Li2AgAsS4 in I-4, No. 82, (110) face | r²SCAN+rVV10 | specific surface energy: 0.52 J/m^2
WSi2O6 in C2/c, No. 15 | r²SCAN+U | G: 57 GPa | Young's modulus: 146 GPa